First-principles data

[DFT-HSE06] trigonal MgAs₂O₆ (space group No. 162): κph(300 K) along a from HSE06 Boltzmann transport calculations = 24.49 W/m-K, κ_lat along the b axis at 300 K from the phonon Boltzmann equation in HSE06 = 24.49 W/m-K, BTE-predicted c-direction phonon thermal conductivity κph at 300 K in HSE06 = 8.73 W/m-K, phonon mean-free-path at a normalised accumulated thermal conductivity of 0.5 at 300 K (Peierls–Boltzmann equation, HSE06) = 44.9 nm, isotopically pure mean κL at 300 K (HSE06, BTE) = 19.37 W/m-K, relative contribution of four-phonon processes to the scattering of heat-carrying modes at 300 K, from the Boltzmann transport equation with HSE06 = 4.5 %
[DFT-HSE06] monoclinic AgZnInTe₃ (space group No. 8): κph(300 K) along a from HSE06 Boltzmann transport calculations = 2.88 W/m-K, κ_lat along the b axis at 300 K from the phonon Boltzmann equation in HSE06 = 3.28 W/m-K, BTE-predicted c-direction phonon thermal conductivity κph at 300 K in HSE06 = 2.63 W/m-K, phonon mean-free-path at a normalised accumulated thermal conductivity of 0.5 at 300 K (Peierls–Boltzmann equation, HSE06) = 140.0 nm, isotopically pure mean κL at 300 K (HSE06, BTE) = 2.96 W/m-K, relative contribution of four-phonon processes to the scattering of heat-carrying modes at 300 K, from the Boltzmann transport equation with HSE06 = 23.2 %
[DFT-HSE06] orthorhombic Ca₂In₂O₅ (space group No. 62): κph(300 K) along a from HSE06 Boltzmann transport calculations = 4.37 W/m-K, κ_lat along the b axis at 300 K from the phonon Boltzmann equation in HSE06 = 3.90 W/m-K, BTE-predicted c-direction phonon thermal conductivity κph at 300 K in HSE06 = 3.76 W/m-K, phonon mean-free-path at a normalised accumulated thermal conductivity of 0.5 at 300 K (Peierls–Boltzmann equation, HSE06) = 27.2 nm, isotopically pure mean κL at 300 K (HSE06, BTE) = 4.04 W/m-K, relative contribution of four-phonon processes to the scattering of heat-carrying modes at 300 K, from the Boltzmann transport equation with HSE06 = 6.5 %
[DFT-HSE06] monoclinic europium(II) orthosilicate (space group No. 14) (remark: without scattering by spins): κph(300 K) along a from HSE06 Boltzmann transport calculations = 1.28 W/m-K, κ_lat along the b axis at 300 K from the phonon Boltzmann equation in HSE06 = 1.79 W/m-K, BTE-predicted c-direction phonon thermal conductivity κph at 300 K in HSE06 = 1.31 W/m-K, isotopically pure mean κL at 300 K (HSE06, BTE) = 1.44 W/m-K, lattice thermal conductivity along the most conductive direction at 300 K from the Boltzmann transport equation with HSE06 = 1.79 W/m-K
[DFT-HSE06] zinc-blende GeSi (space group F-43m): κph(300 K) along a from HSE06 Boltzmann transport calculations = 136.17 W/m-K, κ_lat along the b axis at 300 K from the phonon Boltzmann equation in HSE06 = 136.17 W/m-K, BTE-predicted c-direction phonon thermal conductivity κph at 300 K in HSE06 = 136.17 W/m-K, phonon mean-free-path at a normalised accumulated thermal conductivity of 0.5 at 300 K (Peierls–Boltzmann equation, HSE06) = 896.0 nm, isotopically pure mean κL at 300 K (HSE06, BTE) = 204.05 W/m-K, relative contribution of four-phonon processes to the scattering of heat-carrying modes at 300 K, from the Boltzmann transport equation with HSE06 = 11.0 %
[DFT-HSE06] orthorhombic cobaltous chromate (space group No. 63) (remark: without scattering by spins): κph(300 K) along a from HSE06 Boltzmann transport calculations = 8.10 W/m-K, κ_lat along the b axis at 300 K from the phonon Boltzmann equation in HSE06 = 5.76 W/m-K, BTE-predicted c-direction phonon thermal conductivity κph at 300 K in HSE06 = 5.12 W/m-K, isotopically pure mean κL at 300 K (HSE06, BTE) = 6.34 W/m-K, lattice thermal conductivity along the most conductive direction at 300 K from the Boltzmann transport equation with HSE06 = 8.10 W/m-K
[DFT-HSE06] orthorhombic SrCaPb (space group No. 62): κph(300 K) along a from HSE06 Boltzmann transport calculations = 1.27 W/m-K, κ_lat along the b axis at 300 K from the phonon Boltzmann equation in HSE06 = 1.45 W/m-K, BTE-predicted c-direction phonon thermal conductivity κph at 300 K in HSE06 = 1.26 W/m-K, phonon mean-free-path at a normalised accumulated thermal conductivity of 0.5 at 300 K (Peierls–Boltzmann equation, HSE06) = 21.4 nm, isotopically pure mean κL at 300 K (HSE06, BTE) = 1.34 W/m-K, relative contribution of four-phonon processes to the scattering of heat-carrying modes at 300 K, from the Boltzmann transport equation with HSE06 = 11.0 %
[DFT-HSE06] orthorhombic BaMgSi (space group No. 62): κph(300 K) along a from HSE06 Boltzmann transport calculations = 2.70 W/m-K, κ_lat along the b axis at 300 K from the phonon Boltzmann equation in HSE06 = 3.29 W/m-K, BTE-predicted c-direction phonon thermal conductivity κph at 300 K in HSE06 = 1.79 W/m-K, phonon mean-free-path at a normalised accumulated thermal conductivity of 0.5 at 300 K (Peierls–Boltzmann equation, HSE06) = 35.6 nm, isotopically pure mean κL at 300 K (HSE06, BTE) = 2.62 W/m-K, relative contribution of four-phonon processes to the scattering of heat-carrying modes at 300 K, from the Boltzmann transport equation with HSE06 = 7.1 %
[DFT-HSE06] CuInF6 (space group R-3) (remark: without scattering by spins): κph(300 K) along a from HSE06 Boltzmann transport calculations = 4.98 W/m-K, κ_lat along the b axis at 300 K from the phonon Boltzmann equation in HSE06 = 4.98 W/m-K, BTE-predicted c-direction phonon thermal conductivity κph at 300 K in HSE06 = 7.19 W/m-K, isotopically pure mean κL at 300 K (HSE06, BTE) = 5.72 W/m-K, lattice thermal conductivity along the most conductive direction at 300 K from the Boltzmann transport equation with HSE06 = 7.19 W/m-K
[DFT-HSE06] Li4TiO4 (space group Cmcm): κph(300 K) along a from HSE06 Boltzmann transport calculations = 8.38 W/m-K, κ_lat along the b axis at 300 K from the phonon Boltzmann equation in HSE06 = 7.53 W/m-K, BTE-predicted c-direction phonon thermal conductivity κph at 300 K in HSE06 = 10.75 W/m-K, phonon mean-free-path at a normalised accumulated thermal conductivity of 0.5 at 300 K (Peierls–Boltzmann equation, HSE06) = 24.6 nm, isotopically pure mean κL at 300 K (HSE06, BTE) = 8.97 W/m-K, relative contribution of four-phonon processes to the scattering of heat-carrying modes at 300 K, from the Boltzmann transport equation with HSE06 = 9.0 %
[DFT-HSE06] monoclinic CuTaO₃ (space group No. 12): κph(300 K) along a from HSE06 Boltzmann transport calculations = 4.58 W/m-K, κ_lat along the b axis at 300 K from the phonon Boltzmann equation in HSE06 = 3.60 W/m-K, BTE-predicted c-direction phonon thermal conductivity κph at 300 K in HSE06 = 4.74 W/m-K, phonon mean-free-path at a normalised accumulated thermal conductivity of 0.5 at 300 K (Peierls–Boltzmann equation, HSE06) = 68.0 nm, isotopically pure mean κL at 300 K (HSE06, BTE) = 4.37 W/m-K, relative contribution of four-phonon processes to the scattering of heat-carrying modes at 300 K, from the Boltzmann transport equation with HSE06 = 11.0 %
[DFT-HSE06] tetragonal LaTeCl (space group No. 129): κph(300 K) along a from HSE06 Boltzmann transport calculations = 3.60 W/m-K, κ_lat along the b axis at 300 K from the phonon Boltzmann equation in HSE06 = 3.60 W/m-K, BTE-predicted c-direction phonon thermal conductivity κph at 300 K in HSE06 = 2.78 W/m-K, phonon mean-free-path at a normalised accumulated thermal conductivity of 0.5 at 300 K (Peierls–Boltzmann equation, HSE06) = 10.3 nm, isotopically pure mean κL at 300 K (HSE06, BTE) = 3.38 W/m-K, relative contribution of four-phonon processes to the scattering of heat-carrying modes at 300 K, from the Boltzmann transport equation with HSE06 = 8.7 %
[DFT-HSE06] trigonal Sr₉Sn₃N₂ (space group No. 164) (remark: without scattering by electrons or spins, k-mesh untested; metallic, and in good metals electrons carry most of the heat; the lattice part leaves out scattering by electrons, so may be too high): κph(300 K) along a from HSE06 Boltzmann transport calculations = 1.26 W/m-K, κ_lat along the b axis at 300 K from the phonon Boltzmann equation in HSE06 = 1.26 W/m-K, BTE-predicted c-direction phonon thermal conductivity κph at 300 K in HSE06 = 1.08 W/m-K, isotopically pure mean κL at 300 K (HSE06, BTE) = 1.20 W/m-K, lattice thermal conductivity along the most conductive direction at 300 K from the Boltzmann transport equation with HSE06 = 1.26 W/m-K
[DFT-HSE06] BeZnGe2Sb4 (space group I-42m) (remark: without scattering by electrons; metallic, and in good metals electrons carry most of the heat; the lattice part leaves out scattering by electrons, so may be too high): κph(300 K) along a from HSE06 Boltzmann transport calculations = 27.95 W/m-K, κ_lat along the b axis at 300 K from the phonon Boltzmann equation in HSE06 = 27.95 W/m-K, BTE-predicted c-direction phonon thermal conductivity κph at 300 K in HSE06 = 24.62 W/m-K, isotopically pure mean κL at 300 K (HSE06, BTE) = 27.89 W/m-K, lattice thermal conductivity along the most conductive direction at 300 K from the Boltzmann transport equation with HSE06 = 27.95 W/m-K
[DFT-HSE06] BaTe3 (space group P-421m): κph(300 K) along a from HSE06 Boltzmann transport calculations = 0.59 W/m-K, κ_lat along the b axis at 300 K from the phonon Boltzmann equation in HSE06 = 0.59 W/m-K, BTE-predicted c-direction phonon thermal conductivity κph at 300 K in HSE06 = 0.66 W/m-K, phonon mean-free-path at a normalised accumulated thermal conductivity of 0.5 at 300 K (Peierls–Boltzmann equation, HSE06) = 7.3 nm, isotopically pure mean κL at 300 K (HSE06, BTE) = 0.62 W/m-K, relative contribution of four-phonon processes to the scattering of heat-carrying modes at 300 K, from the Boltzmann transport equation with HSE06 = 9.9 %
[DFT-HSE06] tetragonal Zn₃BeS₄ (space group No. 121): κph(300 K) along a from HSE06 Boltzmann transport calculations = 18.35 W/m-K, κ_lat along the b axis at 300 K from the phonon Boltzmann equation in HSE06 = 18.35 W/m-K, BTE-predicted c-direction phonon thermal conductivity κph at 300 K in HSE06 = 19.73 W/m-K, phonon mean-free-path at a normalised accumulated thermal conductivity of 0.5 at 300 K (Peierls–Boltzmann equation, HSE06) = 239.3 nm, isotopically pure mean κL at 300 K (HSE06, BTE) = 20.02 W/m-K, relative contribution of four-phonon processes to the scattering of heat-carrying modes at 300 K, from the Boltzmann transport equation with HSE06 = 9.2 %